Simulation summary

Calculations on a (110) film of YAuAgIn (about 10 Å thick) with TASK yield an electron work function of 3.39 eV. Calculations on the (11-20) Sc4GaC2Sb surface (P-6m2) (8.3 Å film) with r²SCAN yield an electron work function of 2.86 eV. Calculations on the (110) surface of orthorhombic PtSi (Pnma) (4.5 Å film) with r2SCAN+SOC yield an electron work function of 5.05 eV. In experiments on PtSi (Pnma), the work function is 4.97 eV. Calculations on a neutral vacant S site in a sheet of HfSSe (36-atom cell) with LDA yield an electron work function of 5.04 eV. Calculations on the (010) NiAu5Cu6 surface (Cmmm) (11.7 Å film) with HISS yield an electron work function of 4.71 eV. With r²SCAN, we obtain for a (100) film of Pd8CuIn2 (about 13 Å thick (on the ordered crystal's own axes), with Ag for the outermost In) an electron work function of 4.62 eV. With PBEsol, we obtain for the (001) Sr2Au surface (Pnnm) (4.5 Å film) an electron work function of 2.87 eV. Calculations on a (001) film of LiInF3 (about 13 Å thick (on the ordered crystal's own axes)) with WC yield an electron work function of 5.32 eV. Calculations on the (111) NiGe2 surface (Fm-3m) (13.1 Å film) with PBEsol yield an electron work function of 4.46 eV. Calculations on the (111) Rb2NbCl6 surface (Fm-3m) (17.2 Å film) with WC (remark: doubtful) yield an electron work function of 3.89 eV. Calculations on a sheet of Ti2Sn2SSe7 (Cm) (1 layer) with LDA (remark: doubtful) yield an electron work function of 5.98 eV. Calculations on the (100) CrRu2 surface (C2/m) (18.5 Å film) with r2SCAN+rVV10 yield an electron work function of 4.50 eV. With r²SCAN, we obtain for the (100) Ag2CuInS4 surface (I-4) (8.4 Å film) an electron work function of 5.37 eV. Calculations on the (11-20) Hf2ZrC2N surface (P3m1) (4.9 Å film) with LDA yield an electron work function of 3.31 eV. With HISS, we obtain for a (001) film of Co5Ni2 (about 11 Å thick ({210} on the underlying cubic axes), with Ru for the outermost Co) (remark: doubtful: the run may have ended in a false, metastable or unconverged electronic or spin state) an electron work function of 3.99 eV. With HSE06, we obtain for a neutral vacant Re site in a sheet of ReOF2 (32-atom cell) (remark: doubtful) an electron work function of 7.40 eV. Calculations on the (110) TaWMo2 surface (P4/mmm) (6.7 Å film) with r2SCAN+SOC yield an electron work function of 4.75 eV. Calculations on the (10-10) LaPdCd surface (P-62m) (19.8 Å film) with MGGAC yield an electron work function of 2.98 eV. With HSE12s, we obtain for the (001) Ba8AuIn2 surface (C2/m) (7.6 Å film) an electron work function of 2.48 eV. Calculations on the (110) surface of Y3Cu2 (Cmmm) (4.2 Å film) with HSE06 yield an electron work function of 2.99 eV. Calculations on the (11-20) SrRhZnIn surface (R3m) (8.8 Å film) with HSEsol yield an electron work function of 3.46 eV. Calculations on a (001) film of MnGaSn (about 12 Å thick, with In for the outermost Sn) with HSE06 (remark: doubtful) yield an electron work function of 4.44 eV. With r2SCAN+SOC, we obtain for the (10-10) surface of Zr6SiSb2 (P-62m) (6.5 Å film) an electron work function of 3.68 eV. With HSE06, we obtain for the (10-11) Ti7Ni6 surface (R-3m) (8.2 Å film) an electron work function of 3.84 eV. Calculations on the (100) Co3NiSiGe surface (Pmn21) (7.4 Å film) with r²SCAN (remark: doubtful) yield an electron work function of 4.77 eV. With r2SCAN+D3(BJ)-ATM, we obtain for the (010) surface of TiAg2Cu3Al4 (Cm) (4.1 Å film) an electron work function of 4.43 eV. Calculations on the (10-11) RuPt surface (R-3m) (7.0 Å film) with HSE06 yield an electron work function of 5.28 eV. Calculations on the (001) FeCo4Ni7 surface (P-1) (12.0 Å film) with BEEF-vdW yield an electron work function of 5.16 eV. With HSE06, we obtain for the (001) MnFe4 surface (Fmmm) (9.9 Å film) (remark: doubtful) an electron work function of 4.97 eV. With HSE06, we obtain for the (11-20) surface of CoNiCu2 (P-6m2) (7.4 Å film) (remark: doubtful) an electron work function of 4.19 eV. With PBEsol, we obtain for the (100) Ag2In3 surface (P4/mbm) (7.5 Å film) an electron work function of 4.29 eV. Calculations on the (001) SrTcO3 surface (C2/m) (12.3 Å film) with PBEsol yield an electron work function of 3.96 eV.